Simulation summary

formula & symmetry & system & experiment & method & remark & result \\
\hline
Hg3PI3 & Pm & Tl substituting for Hg (2-fold site), 1 in 12 & - & DFT (PBEsol) & doubtful: the moment doesn't fit the electron count, so bands are partly filled on this k-mesh & net spin magnetic moment per cell 0.750 Bohr magnetons; highest spin magnetic moment among all atomic sites 0.133 Bohr magnetons \\
InAl2N2As & Cm & neutral N-on-As antisite (next to 3 Al and 1 In), 36-atom cell, from the pure elements & - & MACE-MPA-0 (machine-learned potential) & - & defect formation enthalpy ΔH$_f$ -1.71 eV \\
Ru4Pt3 & I4/mmm & (110) surface, 9.5 Å film & - & r2SCAN meta-GGA & - & nearest-neighbor distance averaged over all atoms 2.592 Å; z$_{max}$ − z$_{min}$ of the slab's atomic positions 7.639 Å; smallest interatomic separation 2.501 Å \\
ordered Ge$_{0.4}$Si$_{0.6}$ & Imma, #74 & - & - & BLYP & - & calculated largest spacing between adjacent energy levels near the Fermi level 0.591 eV; calculated energy of the lowest unoccupied state relative to the highest occupied state 0.591 eV \\
ZrSb & Cmcm, #63 & - & - & PET-OMat-S (machine-learned potential) & - & atomic volume 23.8 Å3/atom \\
Co$_7$Ni$_5$ & Pmm2, #25 & - & - & HSE06 hybrid DFT & doubtful: the cells may be in different spin or electronic states, so their differences needn't come from the stated change & DOS within ~0.4 eV of E$_F$ 0.340 states/eV per atom; spin polarisation in the vicinity of the Fermi level -31.83 %; highest spin magnetic moment among all atomic sites 2.083 Bohr magnetons \\
rhombohedral vanadium sesquioxide & - & (10$\bar{1}$1) surface, 4.0 Å thick film & - & SevenNet-l3i5 (machine-learned potential) & - & E$_{surf}$ 1.71 J/m^2 \\
MnCoPtAl & F$\bar{4}$3m, #216 & - & - & DFT (PBEsol) & - & formation energy from the elements -0.52 eV per atom \\
ordered Sn$_{0.0625}$Ge$_{0.5625}$Si$_{0.375}$ & R3m, #160 & neutral Sn on the Si site (site 5 of 6), pure-element reservoirs, 48-atom supercell & - & optB86b-vdW & doubtful: it includes the strain energy of another functional's geometry & defect formation enthalpy ΔH$_f$ 0.29 eV \\
Ba$_2$EuSbO$_6$ & Fm$\bar{3}$m, #225 & Cs on the Ba site, 1 of 8 replaced & - & DFT (PBEsol) & - & DOS within ~0.4 eV of E$_F$ 0.607 states/eV per atom; spin polarisation in the vicinity of the Fermi level 98.90 %; net spin magnetic moment per cell 23 Bohr magnetons; highest spin magnetic moment among all atomic sites 5.897 Bohr magnetons \\
Ca$_2$Pt$_4$CuGe$_3$ & P$\bar{4}$m2, #115 & neutral Cu on the Ge site (4-fold site), pure-element reservoirs, 30-atom supercell & - & MACE-MPA-0 (machine-learned potential) & - & defect formation enthalpy ΔH$_f$ 0.79 eV \\
Ag$_2$S (silver sulfide) & Cmcm, #63 & Cu on the Ag site (6-fold site), 1 of 16 replaced & - & HSE06 hybrid DFT & doubtful: it relaxed to a cell whose proportions differ from the given one's by over 8% & energy of substitution -0.19 eV \\
Ba$_2$Sc$_2$O$_5$ & Cm, #8 & - & - & evGW@r2SCAN & - & calculated largest spacing between adjacent energy levels near the Fermi level 4.468 eV; calculated energy of the lowest unoccupied state relative to the highest occupied state 4.468 eV \\
TiMo$_3$Ga$_2$C$_2$ & P3m1, #156 & neutral Ga on the Mo site (site 3 of 3), pure-element reservoirs, 32-atom supercell & - & DFT-LDA & doubtful: it includes the strain energy of another functional's geometry & defect formation enthalpy ΔH$_f$ 2.50 eV \\
Nb$_2$MoZn & P4/mmm, #123 & - & - & r2SCAN meta-GGA & - & unit-cell edge length a 3.281 Å; cell parameter along the c axis 6.092 Å; theoretical density 8.792 g/cm³; nearest-neighbor distance averaged over all atoms 2.771 Å; smallest interatomic separation 2.767 Å \\
La$_2$Y$_2$Zr$_3$O$_{12}$ & R$\bar{3}$, #148 & Lu on the La site, 1 of 4 replaced & - & DFT (PBEsol) & - & energy of substitution 0.15 eV \\
Mn$_4$FeAl$_5$ & P4/mmm, #123 & (101) surface, 11.0 Å thick film & - & r2SCAN meta-GGA & - & work function Φ 3.89 eV \\
Sr$_3$TaN$_3$ & Cmcm, #63 & - & - & evGW@r2SCAN & - & calculated VBM–CBM gap 2.06 eV \\
ordered Si$_{0.5}$Sn$_{0.5}$ & Fmmm, #69 & (001) surface, H-capped slab of thickness 5.5 Å & - & rev-vdW-DF2 & doubtful: it includes the strain energy of another functional's geometry & surface formation energy with respect to the bulk and H$_2$ molecules 0.875 J/m^2 \\
chalcopyrite AgAlS2 & I-42d & Sn substituting for S, 25% Sn & - & DFT (PBEsol) & - & cell parameter along the c axis 10.27 Å; average distance from the dopant site to its 4 nearest neighbors 2.715 Å; lattice volume change on a per-atom basis 3.102 % \\
wurtzite MgTe & P63mc & - & band gap = 3.49 eV (β, wurtzite, direct) & r2SCANh & - & calculated largest spacing between adjacent energy levels near the Fermi level 3.668 eV; calculated energy of the lowest unoccupied state relative to the highest occupied state 3.668 eV \\
VInSbF$_6$ & P3, #143 & neutral F vacancy (2-fold site), pure-element reservoirs, 27-atom supercell & - & HSE06 hybrid DFT & doubtful: it includes the strain energy of another functional's geometry & defect formation enthalpy ΔH$_f$ 4.68 eV \\
Li$_3$LaAs$_2$ & - & (10$\bar{1}$0)-cut slab, roughly 11 Å in thickness, outermost Li sites occupied by Ag & - & DFT (PBEsol) & - & nearest-neighbor distance averaged over all atoms 2.611 Å; thickness d from the bottommost to the topmost atom 9.784 Å; nearest-neighbour separation between a substitutional atom and the host film 2.480 Å \\
ScAgCr$_2$O$_8$ & I$\bar{4}$m2, #119 & neutral Cr vacancy (site 1 of 2), supercell of 36 atoms & - & r2SCAN meta-GGA & - & mean radial displacement of the defect's first coordination shell (positive outward) -0.108 Å; greatest distance moved by any host atom 1.056 Å \\
MgNi$_3$ & P6$_3$/mmc, #194 & (10$\bar{1}$0) surface, 8.9 Å thick film & - & DFT (PBEsol) & - & work function Φ 3.97 eV \\
ordered Na$_{0.5}$Li$_{0.5}$O & P$\bar{6}$m2, #187 & - & - & DFT (PBEsol) & - & C$_{13}$ -8.92 GPa; C$_{33}$ 150.5 GPa; C$_{44}$ -20.17 GPa; enthalpy of mixing ΔH$_{mix}$ from the P$\bar{6}$m2 end members LiO and NaO 182.6 meV per atom \\
B2 NiAl & Pm-3m & Pt substituting for Al, 1 in 16 & - & r2SCAN-L & - & energy of substitution 0.68 eV \\
Y5NiPb3 & P63/mcm & neutral Y-on-Pb antisite, 36-atom cell & - & r2SCAN meta-GGA & - & greatest distance moved by any host atom 0.471 Å \\
Nb$_2$MoSi$_2$ & P4/mbm, #127 & neutral Nb on the Mo site, pure-element reservoirs, 30-atom supercell & - & MS0 & doubtful: it includes the strain energy of another functional's geometry & defect formation enthalpy ΔH$_f$ -0.52 eV \\
Rh$_4$Co$_5$ & I4/mmm, #139 & (100) surface, 7.7 Å thick film & - & WC & - & work function Φ 4.32 eV \\
SrAuAs & P6$_3$/mmc, #194 & (11$\bar{2}$0) surface, 4.5 Å thick film & - & TM & doubtful: it includes the strain energy of another functional's geometry & E$_{surf}$ 0.91 J/m^2 \\
NbW$_3$S$_4$Te$_4$ & Pm, #6 & Sc on the W site (next to 1 S), 1 of 6 replaced & - & DFT (PBEsol) & - & DOS within ~0.4 eV of E$_F$ 0.519 states/eV per atom \\